Calculated properties

| compound | case | functional | remark | segregation energy E_seg (zero: solute substituting in bulk NiSi, negative: bound) [eV] |
|---|---|---|---|---|
| Mo on the Ni site at the (101) twin boundary in MnP-type NiSi | Ni substitutional site, 1.8 Å off the boundary plane, 1 solute/1.01 nm² | r²SCAN | not checked against measurements | -0.21 |
| Sb substituting for Si at the coincidence interface of Pnma NiSi(010) with two sheets of graphene | substituting for Si 1.4 Å from the interface plane, one solute atom per 1.13 nm², matched at 4:21 surface cells, rotated by 12.6°, graphene strained by 2.4% and 1% | r2SCAN+rVV10 | not checked against measurements; an idealized interface, with no sites tried inside the graphene | -1.66 |